Simulation summary

| Formula | System | Method | Result |
|---|---|---|---|
| brucite H2MgO2 | 2D form, 4-layer | HSE06@PBE | computed E_g^dir 5.011 eV |
| L10 PdPt | - | PBEsol | formation enthalpy -0.03 eV/atom |